Calculated properties

At the r2SCAN+rVV10 level, tetragonal (P42/nmc) Hf0.5Zr0.5O2 with Eu on 18.8% of the cation sites and compensating vacancies on 4.69% of the O sites (stress-free, one quasi-random Hf13Zr13Eu6O61 cell) (remark: the tetragonal cell is distorted, and is tetragonal only on average; nearer to cubic than to tetragonal) shows a V/N$_{cation}$ of 34.24 Å^3. According to r2SCAN+rVV10, layered hexagonal (held flat) AlN with Sc on 27.1% of the cation sites (clamped to the wurtzite phase's (0001) plane at -1% biaxial strain, one quasi-random Al35Sc13N48 cell) has a V/N$_{cation}$ of 19.99 Å^3, a unit-cell c/a ratio of 1.414 and a mean in-plane stress (tensile positive) of -35.2 GPa. At the r2SCAN+rVV10 level, Gd-doped polar orthorhombic Hf$_{0.5}$Zr$_{0.5}$O$_2$ (Pca2₁) with Gd on 6.25% of cation sites and charge-compensating vacancies on 1.56% of O sites (film orientation (001), biaxial strain 0%, one Hf$_{15}$Zr$_{15}$Gd$_2$O$_{63}$ SQS, switching path: uniform, via Pbcm, oxygen through the cation planes) (remark: 4f levels left out) shows a transition-state cell volume normalized per cation site of 33.25 Å^3 and a computed E$_{gap}$ (at the transition state) of 3.87 eV. At the r2SCAN+rVV10 level, tetragonal (P42/nmc) Hf0.5Zr0.5O2 with La on 6.25% of the cation sites and compensating vacancies on 1.56% of the O sites (clamped to the polar phase's (111) plane at -3% biaxial strain, in its own lowest orientation, one quasi-random Hf15Zr15La2O63 cell) (remark: the tetragonal cell is distorted, and is tetragonal only on average) shows a V/N$_{cation}$ of 34.86 Å^3 and a mean in-plane stress (tensile positive) of 0.7 GPa. At the r2SCAN+rVV10 level, wurtzite AlN doped with In (25% of all cation sites), with the dopants restricted to alternating c-planes (mechanically free, Al$_{36}$In$_{12}$N$_{48}$ cell, homogeneous polarity inversion along the layered hexagonal pathway) shows a transition-state cell volume normalized per cation site of 22.15 Å^3, a transition-state c/a ratio of 1.296 and a computed E$_{gap}$ (at the transition state) of 2.35 eV. According to r2SCAN+rVV10, GaN, layered hexagonal, buckling suppressed by constraint, cation-site dopants Li (4.17%) and Zr (8.33%) (no applied stress, one SQS realization with cell contents Ga$_{42}$Zr$_4$Li$_2$N$_{48}$) has a V/N$_{cation}$ of 22.70 Å^3 and a unit-cell c/a ratio of 1.399. At the r2SCAN+rVV10 level, polar orthorhombic (Pca21) HfO2 with Ti on 6.25% of the cation sites (clamped to the polar phase's (001) plane at -1% biaxial strain, in its own lowest orientation, one quasi-random Hf30Ti2O64 cell) shows a V/N$_{cation}$ of 32.37 Å^3 and a mean in-plane stress (tensile positive) of -5.0 GPa. At the r2SCAN+rVV10 level, monoclinic (P21/c) HfO2 with Gd on 12.5% of the cation sites and compensating vacancies on 3.12% of the O sites (clamped to the polar phase's (001) plane at -2% biaxial strain, in its own lowest orientation, one quasi-random Hf28Gd4O62 cell) shows a V/N$_{cation}$ of 34.12 Å^3 and a mean in-plane stress (tensile positive) of -9.3 GPa. According to r2SCAN+rVV10, orthorhombic Pca2_1 ZrO$_2$ with Al and Sc on 3.12% and 3.12% of the cation sites and compensating V_O on 1.56% of the O sites (no applied stress, one SQS realization with cell contents Zr$_{30}$AlScO$_{63}$) has a V/N$_{cation}$ of 33.70 Å^3 and a mean polar off-site displacement of the anion sublattice from fluorite of 0.259 Å. According to r2SCAN+rVV10, the polar Pca2₁ phase of HfO$_2$ with 6.25 cat.% Ce (film orientation (111), biaxial strain -1%, one Hf$_{30}$Ce$_2$O$_{64}$ SQS, switching path: uniform, via tetragonal) has a transition-state cell volume normalized per cation site of 33.41 Å^3 and a computed E$_{gap}$ (at the transition state) of 2.69 eV. At the r2SCAN+rVV10 level, ferroelectric Pca21-phase HfO$_2$ with uncompensated V_O (1.56% of O sites) ((111) film at 0% biaxial strain, Hf32O63 cell, lowest unconstrained path found for polarization reversal in 32 formula units) shows a transition-state cell volume normalized per cation site of 33.34 Å^3 and a computed E$_{gap}$ (at the transition state) of 2.13 eV. According to r2SCAN+rVV10, layered hexagonal AlN doped with 4.17 cat% B, held flat (wz (0001) in-plane lattice, ε$_∥$ = -2%, 1 SQS, Al$_{46}$B$_2$N$_{48}$) has a V/N$_{cation}$ of 18.35 Å^3, a unit-cell c/a ratio of 1.537 and a mean in-plane stress (tensile positive) of -45.8 GPa. At the r2SCAN+rVV10 level, Mg/Hf co-substituted wurtzite AlN with cation-site fractions of 8.33% Mg and 8.33% Hf (film orientation (0001), -2% biaxial strain, Al$_{40}$Mg$_4$Hf$_4$N$_{48}$ simulation cell, one quasi-random structure) shows a V/N$_{cation}$ of 21.21 Å^3, a unit-cell c/a ratio of 1.632, a ⟨u⟩ of 0.3795 and a mean in-plane stress (tensile positive) of -8.9 GPa. According to r2SCAN+rVV10, rock salt AlN with Ca on 25% of the cation sites and Ta on 12.5% of the cation sites (stress-free, one quasi-random Al30Ca12Ta6N48 cell) has a V/N$_{cation}$ of 21.37 Å^3. According to r2SCAN+rVV10, wurtzite AlN with Be on 6.25% of the cation sites and compensating vacancies on 2.08% of the N sites (stress-free, one quasi-random Al45Be3N47 cell) has a V/N$_{cation}$ of 20.60 Å^3, a unit-cell c/a ratio of 1.597 and a ⟨u⟩ of 0.3843. At the r2SCAN+rVV10 level, polar orthorhombic (Pca21) Hf0.5Zr0.5O2 with Ge on 6.25% of the cation sites (clamped to the polar phase's (001) plane at -3% biaxial strain, in its own lowest orientation, one quasi-random Hf15Zr15Ge2O64 cell) shows a V/N$_{cation}$ of 33.16 Å^3 and a mean in-plane stress (tensile positive) of -3.2 GPa.